[optB88-vdW//r2SCAN+rVV10] Ru (0001), bare, tricarbonyl(2,3-dimethylbutadiene)ruthenium adsorbed on a full inhibitor layer of acetylacetone (enol) (bound by Hacac → C5H7O2* + ½ H2; 2.5 per nm²), 1.57 nm² cell (remark: not checked against measurements; it binds more strongly between the inhibitors): E_ads of the molecule (negative = bound) = -0.94 eV
[r2SCAN+rVV10] methylated a-SiO2 slab modeling SiOCH, bearing 2.8 Si-CH3 groups and 1.4 OH groups per nm², full inhibitor layer of benzotriazole (bound by benzotriazole + OH* → C6H4N3* + H2O), 1.45 nm² cell, 0.7 molecules per nm² (remark: another form might fill its gaps; one patch of a glass that a learned potential made; the full layer is unfavourable at 200 °C and 100 Pa; the slab may have a lower form; this layer may not form): slab highest occupied molecular orbital (HOMO) energy, E − E_vac = -5.94 eV, lowest unoccupied state of the slab, referenced to vacuum = -2.41 eV
[r2SCAN+rVV10] P21/c HfO2, clamped to the polar phase's (111) plane at +3% biaxial strain, in its own lowest orientation: unit-cell volume per cation site = 33.58 Å3, half the trace of the in-plane stress tensor (tensile positive) = 0.6 GPa
[r2SCAN+rVV10] isolated Co adatom on Mo(110), unreacted with the surface (remark: this method missed its lab check): adatom binding energy E_b, free-atom reference (positive = bound) = 4.23 eV
[r2SCAN+rVV10] (Zn, Hf)-codoped AlN in the rocksalt structure (8.33% and 8.33% of cation sites, respectively), stress-free, one quasi-random Al40Zn4Hf4N48 cell (remark: not checked against measurements): unit-cell parameter a = 4.120 Å
[HSE06 on r2SCAN geometries] amorphous InGaZnO4, O atom (bonded to 1 In and 2 Ga; 3.57 Å from the defect) at an O vacancy holding two H (charge +2; as one H on metal and a hydroxyl; the missing O was bonded to 2 In and 1 Ga; nearest metals Ga at 1.8 Å, In at 2.1 Å, In at 3.0 Å, Ga at 3.7 Å and Ga at 3.7 Å) (remark: such values missed their lab check; a learned potential made the glass; the sign means little, as η is near 1): C_Q(¹⁷O) = 3.64 MHz
[optB88-vdW//r2SCAN+rVV10] a-Si3N4 surface bearing 4.3 NH2 groups and 4.3 NH groups per nm², HfCl4 adsorbed on a full inhibitor layer of hexafluoroacetylacetone (enol) (bound by Hhfac + NH2* → C5HO2F6* + NH3; 1.7 per nm²), less one molecule per cell,, 1.16 nm² cell (remark: not checked against measurements; one patch of a glass that a learned potential made; the slab has a lower form): E_ads of the molecule (negative = bound) = -1.82 eV
[r2SCAN] layered hexagonal (held flat) GaN with Mg on 6.25% of the cation sites and compensating vacancies on 2.08% of the N sites, stress-free, one quasi-random Ga45Mg3N47 cell (remark: not checked against measurements): energy relative to the wurtzite phase = 427.6 meV per formula unit
[LC-ωPBE-D3(BJ)/SMD//B3LYP-D4 with no outer waters] [Al(H2O)6]^3+ + NCS^- <=> [Al(NCS)(H2O)5]^2+ + H2O (aqueous), ligand, in any protonation state: thiocyanate (remark: the same calculation in ωB97M-V/SMD missed its lab check; the method's mean absolute error on like measurements is 8.8 log units): log K for binding at 25 °C = 8.2
[HSE06] 2H-Se2W (space group #194), substitutional silver on the tungsten site (Ag_W): minimum Ag–Se interatomic distance in charge state -2 = 2.56 Å, distance of the Ag atom from the lattice site, charge -2 = 0.41 Å
[a mean-field microkinetic model on optB88-vdW//rev-vdW-DF2 (worse than guessing on published processes)] thermally activated (plasma-free) ALD of RhAl on RhAl(110) exposing both Al and Rh, exposures in the order Rh(CH2CHCH2)(CO)2, Al(CH3)2Cl, H2, doses: 10 Pa for 2 s then 100 Pa for 10 s then 100 Pa for 10 s, with 5 s purges (remark: this model missed its lab check; the model has no sink for the precursor's carbon, so any that stays limits growth; no sign that the precursor is stable): maximum ALD window temperature in a 50–400 °C scan = 400 °C
[r2SCAN + spin-orbit coupling] BaGa4 (space group #139), r2SCAN structure: ballistic conductance per unit area across the (001) plane = 0.253 ×10¹⁵ S/m², ballistic conductance per unit area across the (100) plane = 0.416 ×10¹⁵ S/m², ballistic conductance per unit area across the (110) plane = 0.367 ×10¹⁵ S/m², ballistic conductance per unit area across the (101) plane = 0.401 ×10¹⁵ S/m², ballistic conductance per unit area across the (111) plane = 0.363 ×10¹⁵ S/m²
[HSE06] 4H-SiC (space group P63mc), Cl on C's site next to interstitial H, in its lowest form at each charge (remark: not checked against measurements): Ω_rel at q = 0 = 15.0 Å3, dE_f/dε for biaxial strain in the (001) plane, tension positive, q = 0 = -409 meV/%, lowest slope of formation energy vs. tensile strain among defect orientations, uniaxial stress along [100], charge 0 = -177 meV/%, strain derivative of the defect formation energy for uniaxial stress along [100] (tensile strain positive), charge state 0, maximum over defect orientations = -132 meV/%
[ωB97M-V//r2SCAN+rVV10] OH-terminated amorphous Al2O3 (7.2 OH nm⁻²), reaction PH2(tBu) → C4H10P* + H* (by P-H scission, with the H going to the surface's O; PH2(tBu) = (tert-butyl)phosphine), 1.11 nm² cell (remark: r2SCAN+rVV10 missed its lab check on barriers; a lower path may exist; one patch of a glass that a learned potential made; the slab has a lower form): ΔE‡ (from the adsorbed state) = 1.92 eV, E_TS − E(separated reactants) = 0.97 eV
[r2SCAN+rVV10] O-deficient antipolar orthorhombic (Pbca) HfO2 with 1.56% of the O sites vacant, uncompensated, clamped to the polar phase's (111) plane at +2% biaxial strain, in its own lowest orientation, Hf32O63 cell (remark: not checked against measurements): shortest cell edge in the pseudocubic setting = 5.046 Å, intermediate axis length of the pseudocubic unit cell = 5.076 Å, longest cell edge in the pseudocubic setting = 5.265 Å
[HSE06+rVV10 on r2SCAN+rVV10 geometries] single Cs adatom on a free-standing pristine 1H-WS2 monolayer (remark: the same calculation in r2SCAN+rVV10 missed its lab check): maximum binding energy over all sites, relative to the free atom (positive = bound) = 1.67 eV, relative energy of the permeation transition state (reference: isolated atom) = 13.08 eV
[LAK ΔSCF on r2SCAN geometries] amorphous In-Zn oxide (In:Zn = 1:1), O atom (neighbours In at 2.09 Å (which has 5 O), In at 2.19 Å (6 O), In at 2.28 Å (6 O), In at 2.34 Å (5 O); 2.37 Å from the defect) at an O vacancy (charge +2; the missing O was bonded to 3 In and 1 Zn; nearest metals Zn at 2.1 Å, In at 2.2 Å, In at 2.5 Å, In at 2.7 Å and Zn at 3.4 Å) (remark: not checked against measurements; a learned potential made the glass; without the cell's charged background, about 0.2 eV higher per unit of positive charge): oxygen 1s core-level binding energy minus its mean value in the film without defects = 0.26 eV
[optB88-vdW on rev-vdW-DF2 geometries] unfunctionalized Cu2O(111), ordered monolayer of the thiol C4H10S (R-SH → RS* + H*, R = butyl, H* on a surface anion) (remark: not checked against measurements; a non-stoichiometric surface may be more stable; a small difference, which magnifies errors; at one density or more, the molecules pull a cation off the surface, and may etch it; at one density or more, includes a rearrangement of the surface): ΔE per added molecule (3.23 → 4.84 molecules/nm², ΔE < 0 favorable) = -2.0 eV
[r2SCAN with HSE06 band edges] monoclinic Ga2O3, substitutional sulfur on the oxygen site (S_O), on the 4i site with 3 Ga neighbours at a mean 1.91 Å (remark: the host's gap may be too narrow): transition level (2+/0) above E_v = 1.47 eV, transition level (2+/0) below E_c = 2.73 eV
[LAK on r2SCAN geometries] amorphous InGaZnO_x (In/Ga/Zn molar ratio 1/3/2), Ga atom (neighbours O at 1.87, 1.91 and 1.92 Å; H at 1.62 Å; nearest metal Zn at 2.88 Å; 1.62 Å from the defect) at an O vacancy holding one H (charge +1; as H on metal; the missing O was bonded to 1 Ga and 3 Zn; nearest metals Ga at 1.7 Å, Zn at 2.1 Å, Zn at 2.1 Å, Zn at 2.3 Å and Ga at 3.0 Å) (remark: such values missed their lab check; a learned potential made the glass): ⁷¹Ga quadrupolar coupling constant C_Q = -9.9 MHz, η_Q = 0.79
[r2SCAN] 3C-SiC (F-43m) with Ga on 1.56% of the C sites (7.6×10²⁰ cm⁻³), periodic array of neutral dopants, at the undoped r2SCAN lattice, no spin-orbit coupling (remark: not checked against measurements): calculated mean energy of the lowest majority-spin impurity band in the gap (above the valence band edge) = 0.69 eV, calculated bottom of the lowest majority-spin impurity band in the gap (above the valence band edge) = 0.51 eV, calculated top of the lowest majority-spin impurity band in the gap (above the valence band edge) = 1.14 eV, occupancy f of the lowest majority-spin impurity band (IB) in the gap = 100 %, share on Ga of the lowest majority-spin impurity band in the gap = 30 %, share on Ga's neighbors of the lowest majority-spin impurity band in the gap = 25 %
[HSE06] wurtzite GaN alloyed with Mg and Zr at 12.5% and 12.5% of the cation sites, respectively, stress-free, one quasi-random Ga36Mg6Zr6N48 cell (remark: not checked against measurements): c-axis longitudinal acoustic velocity with piezoelectric stiffening = 7.21 km/s
[r2SCAN] amorphous In-Ga-Zn oxide (In:Ga:Zn = 5:1:6), In atom (bonded to 5 O; 3.25 Å from the defect) at an O vacancy holding one H (charge +1; as H on metal; the missing O was bonded to 2 In and 2 Zn; nearest metals Zn at 1.9 Å, In at 2.0 Å, In at 2.2 Å, Zn at 2.4 Å and Zn at 3.0 Å) (remark: not checked against measurements; a learned potential made the glass; without the cell's charged background, about 0.2 eV higher per unit of positive charge; with the core hole its sign may differ): initial-state In 1s binding energy relative to the average for indium in the defect-free film = 0.53 eV, initial-state ΔBE(In 1s) vs. the same atom without the defect = 0.01 eV
[ωB97M-V/SMD//B3LYP-D4] silicon–hydrogen bond cleavage by the HF2⁻ ion in water for silicon modeled as a SiH(SiH3)2-H cluster, 6 further explicit waters, etchant at 1 mol/L, associative path (remark: this method missed its lab check): ΔE‡_elec(gas) contribution to ΔG‡ (25 °C) = 46.6 kJ mol⁻¹, continuum solvation component of the Gibbs free energy barrier at 25 °C = -0.4 kJ mol⁻¹, contribution of the zero-point energy change to the free energy of activation at 25 °C = -5.3 kJ mol⁻¹, finite-temperature enthalpy correction to the Gibbs free energy barrier (without ZPVE) at 25 °C = 6.0 kJ mol⁻¹, entropic contribution (−TΔS‡) to the Gibbs free energy of activation at 25 °C = 37.9 kJ mol⁻¹